Q: What does r2SCAN meta-GGA give for a Ga atom (neighbours O at 1.82, 1.85 and 1.87 Å; nearest metal Zn at 2.88 Å; 1.65 Å from the defect) with the most spin in its sphere at an O vacancy (charge +1; the missing O was bonded to 1 In and 2 Ga; nearest metals Ga at 1.7 Å, In at 2.2 Å, Ga at 2.5 Å, Zn at 3.0 Å and Ga at 3.5 Å) in InGaZnO4 in a low-density amorphous state at 5.53 g/cm³ (remark: not checked against measurements; a learned potential made the glass; it may ionize in a larger cell; this method's Ga and In couplings were 30 to 70% too small in two measured radicals; the isotropic part lacks core polarization; this form is never the stable one in HSE06)?
A: The a_iso for ⁶⁹Ga is 1802 MHz, the ⁶⁹Ga principal HFCC (smallest in magnitude) is 1738 MHz, the intermediate-magnitude principal value of the ⁶⁹Ga hyperfine tensor is 1740 MHz and the gallium-69 principal hyperfine parameter A of largest magnitude is 1928 MHz.

Task: estimate the HSE06 on r2SCAN geometries result for a Ga atom (neighbours O at 1.85, 1.87 and 1.89 Å; nearest metal Ga at 2.86 Å; 1.81 Å from the defect) with the most spin in its sphere at an O vacancy holding one H (charge 0; as H on metal; the missing O was bonded to 3 Ga; nearest metals Ga at 1.7 Å, Ga at 1.8 Å, Ga at 2.1 Å, Ga at 3.4 Å and Ga at 3.4 Å) in amorphous Ga2O3 (remark: not checked against measurements; a learned potential made the glass; this method's Ga and In couplings were 30 to 70% too small in two measured radicals; the isotropic part lacks core polarization; this form is never the stable one in HSE06).
Answer: a_iso for ⁶⁹Ga 2502 MHz, ⁶⁹Ga principal HFCC (smallest in magnitude) 2427 MHz, intermediate-magnitude principal value of the ⁶⁹Ga hyperfine tensor 2430 MHz and gallium-69 principal hyperfine parameter A of largest magnitude 2649 MHz